Computed values

- chlorinated α-Al2O3(0001) surface holding 5.1 bridging OH and 5.1 terminal Cl per nm², Si atom (in C4H13N2Si; bonded to H and 2 N, and to O of the surface) of the adsorbed product of the step O-H* + SiH(NMe2)3 → O-SiH(NMe2)2* + HNMe2, adsorption density 0.73 nm⁻²: HSE06 ΔSCF on r2SCAN+rVV10 geometries (remark: not checked against measurements; the product may have lower forms) shift in Si 2p3/2 binding energy relative to Si bonded to H and 3 N in SiH(NMe2)3 gas 2.57 eV
- O(2×1)/Mo(110) with threefold-hollow adsorption at θ_O = 0.5, Si atom (in C8H21N2Si; bonded to H and 2 N, and to O of the surface) of reacted SiH2(NEt2)2 (split into C8H21N2Si (on O) and H (on Mo)), adsorption density 0.55 nm⁻²: PBEsol ΔSCF on r2SCAN+rVV10 geometries (remark: not checked against measurements; other products may be lower) core-level Si 2p3/2 binding-energy shift (relative to Si bonded to 2 H and 2 N in gaseous SiH2(NEt2)2, after adding the adsorbate-free surface's work function) 0.22 eV
- clean monoclinic HfO2(001) surface, Si atom (in C3H9Si; bonded to 3 C, and to O of the surface) of reacted SiMe3(NHSiMe3) (split into C3H10NSi (on Hf) and C3H9Si (on O)), adsorption density 0.95 nm⁻²: HSE06 ΔSCF on r2SCAN+rVV10 geometries (remark: not checked against measurements; the surface is metastable, as it has a lower form; other products may be lower) ΔEB(Si 2p3/2) vs. gas-phase SiMe3(NHSiMe3) Si bonded to N and 3 C 0.52 eV
- bare β-Si3N4(0001), Si atom (bonded to 3 H and N) of intact adsorbed SiH3(NiPr2), coverage 0.67 per nm²: r2SCAN ΔSCF on r2SCAN+rVV10 geometries (remark: not checked against measurements; the surface is metastable, as it has a lower form; at best metastable, as a reacted form is lower) Si 2p3/2 core-level shift (CLS) referenced to Si coordinated by 3 H and N in gas-phase SiH3(NiPr2) 1.21 eV, initial-state contribution to the Si 2p3/2 core-level shift relative to Si bonded to 3 H and N in gaseous SiH3(NiPr2) 2.69 eV, Si 2p3/2 core-level shift, final-state (screening) term, referenced to Si bound to 3 H and N in gaseous SiH3(NiPr2) -1.48 eV
- (001)-oriented anatase TiO2 after surface hydroxylation (4.7 × 10¹⁴ terminal OH groups/cm²), Si atom (bonded to 3 O and C, and to O of the surface) of intact adsorbed Si(nPr)(OMe)3, adsorption density 0.78 nm⁻²: r2SCAN ΔSCF on r2SCAN+rVV10 geometries (remark: not checked against measurements; the real surface's full reconstruction is left out) core-level Si 2p3/2 binding-energy shift (relative to Si bonded to 3 O and C in gaseous Si(nPr)(OMe)3) 0.28 eV, initial-state part of the Si 2p3/2 shift (relative to Si bonded to 3 O and C in gaseous Si(nPr)(OMe)3) 1.76 eV, final-state (screening) part of the Si 2p3/2 shift (relative to Si bonded to 3 O and C in gaseous Si(nPr)(OMe)3) -1.48 eV
- dehydrated a-SiO2 surface carrying free OH groups (1.4 per nm²) alongside strained, exposed Si atoms, Si atom (bonded to 2 H and 2 N) of intact adsorbed SiH2(NHtBu)2, adsorption density 0.69 nm⁻²: r2SCAN ΔSCF on r2SCAN+rVV10 geometries (remark: not checked against measurements; one small patch, and a learned potential made the glass; the surface is metastable, as it has a lower form) core-level Si 2p3/2 binding-energy shift (relative to Si bonded to 2 H and 2 N in gaseous SiH2(NHtBu)2) 1.54 eV, initial-state part of the Si 2p3/2 shift (relative to Si bonded to 2 H and 2 N in gaseous SiH2(NHtBu)2) 2.30 eV, final-state (screening) part of the Si 2p3/2 shift (relative to Si bonded to 2 H and 2 N in gaseous SiH2(NHtBu)2) -0.76 eV
- silicon (100) surface (2×1) whose dimers each carry one hydrogen atom and one OH group, with all the groups on the same side of the row, Si atom (in C4H12NSi; bonded to 2 H and N, and to O of the surface) of the adsorbed product of the step O-H* + SiH2(NEt2)2 → O-SiH2(NEt2)* + HNEt2, adsorption density 0.85 nm⁻²: PBEsol ΔSCF on r2SCAN+rVV10 geometries (remark: not checked against measurements; the surface is metastable, as it has a lower form; the product may have lower forms) silicon 2p3/2 core-level binding-energy shift relative to gas-phase BDEAS Si bonded to 2 H and 2 N -0.08 eV
- bare (111)-oriented platinum surface, Si atom (in C5H16NSi2; bonded to N and 3 C) of reacted SiMe3(NHSiMe3) (split into C5H16NSi2 (on Pt) and CH3 (on Pt)), adsorption density 0.94 nm⁻²: PBEsol ΔSCF on r2SCAN+rVV10 geometries (remark: not checked against measurements; other products may be lower) core-level Si 2p3/2 binding-energy shift (relative to Si bonded to N and 3 C in gaseous SiMe3(NHSiMe3), after adding the adsorbate-free surface's work function) 0.36 eV
- bare Ge(100) slab with p(2×2) dimer buckling, Si atom (bonded to 3 Cl and Si) of intact adsorbed Si2Cl6, adsorption density 0.78 nm⁻²: HSE06 ΔSCF on r2SCAN+rVV10 geometries (remark: not checked against measurements; at best metastable, as a reacted form is lower) Si 2p3/2 binding energy minus that of Si bonded to 3 Cl and Si in gaseous Si2Cl6 -2.52 eV